According to r²SCAN, LaBa2SbO6 (C2/m, No. 12) has a magnetization M of 0.00 μB/atom.

At the rev-vdW-DF2 level, Y2Se3Br (Immm, No. 71) shows a magnetization M of 0.00 μB/atom.

According to HSE06, KLi2As (Pmmn) has a magnetization M of 0.00 μB/atom.

At the PBEsol level, NaOH·H2O (Cc) shows a magnetization M of 0.00 μB/atom.

At the r2SCAN+rVV10 level, SrPd2Bi2 (P4/nmm) shows a magnetization M of 0.00 μB/atom.

At the r2SCAN+rVV10 level, RbAuTe (Pmma) shows a magnetization M of 0.00 μB/atom.

At the r²SCAN level, Sn2Zn17PbS17 (P3m1, No. 156) shows a magnetization M of 0.00 μB/atom.

According to r²SCAN, Zr2PoO6 (P-31m, No. 162) has a magnetization M of 0.00 μB/atom.

At the r²SCAN level, Bi3LiO4Br2 (Amm2, No. 38) shows a magnetization M of 0.00 μB/atom.

According to r²SCAN, RhRuLi7 (P3m1, No. 156) has a magnetization M of 0.00 μB/atom.

At the HSE06 level, CdCs2O2 (Ibam, No. 72) shows a magnetization M of 0.00 μB/atom.

At the r²SCAN level, Cu5Te2Br (Pnma) shows a magnetization M of 0.00 μB/atom.

According to PBE, AuMgSb (P63/mmc, No. 194) has a magnetization M of 0.00 μB/atom.

At the r²SCAN level, ZrLi2S3 (Immm, No. 71) shows a magnetization M of 0.00 μB/atom.

At the r²SCAN level, OsIr7Al8 (Pm-3m) shows a magnetization M of 0.00 μB/atom.

At the r²SCAN level, fergusonite NbLuO4 shows a magnetization M of 0.00 μB/atom.

At the HSE06+D3 level, CdS (P3m1, No. 156) shows a magnetization M of 0.00 μB/atom.

According to r²SCAN, LiCa2AlH2 (P-4m2) has a magnetization M of 0.00 μB/atom.

At the r²SCAN level, Co3Nb3Sb4 (I-43d, No. 220) shows a magnetization M of 0.00 μB/atom.

At the rev-vdW-DF2 level, SrIF (P4/nmm) shows a magnetization M of 0.00 μB/atom.

According to r2SCAN+D4, ZnTe4Cl4 (I-4) has a magnetization M of 0.00 μB/atom.

At the r2SCAN+rVV10 level, demicheleite-(Br) (BiSBr) shows a magnetization M of 0.00 μB/atom.

At the r2SCAN+rVV10 level, PtRb2Cl2F4 (I4/mmm, No. 139) shows a magnetization M of 0.00 μB/atom.

According to r2SCAN+rVV10, monoclinic K2TeCl6 has a magnetization M of 0.00 μB/atom.

At the r2SCAN+rVV10 level, Hf3N2Cl2 (R3m, No. 160) shows a magnetization M of 0.00 μB/atom.

According to rev-vdW-DF2, Be2ZnBr6 (Pmm2, No. 25) has a magnetization M of 0.00 μB/atom.

According to r²SCAN, rock-salt TbSe (remark: 4f moments left out) has a magnetization M of 0.00 μB/atom.

According to r²SCAN, ZrKCsF6 (F-43m, No. 216) has a magnetization M of 0.00 μB/atom.

According to r2SCAN+U, MnLi2F5 (C2/c, No. 15) has a magnetization M of 0.00 μB/atom.

According to r2SCAN+rVV10, Zr3KAsS4 (Pmma, No. 51) has a magnetization M of 0.00 μB/atom.

At the r2SCAN+rVV10 level, WNa2O4 (C2/c, No. 15) shows a magnetization M of 0.00 μB/atom.

At the r²SCAN level, WNbTlO6 (Imma, No. 74) shows a magnetization M of 0.00 μB/atom.